Calculated properties

chalcopyrite MgSiP$_2$ ([001] axis strained by -2.25%, remaining dimensions unchanged) was studied in r²SCAN, where its energy relative to the unstrained cell equals 3.026 meV/atom and its uniaxial stress, positive in tension equals -2.038 GPa. Within PBEsol, cubic Ba$_6$HfO$_8$ (Fm$\bar{3}$m, No. 225) is found to have a static dielectric constant of 26.5.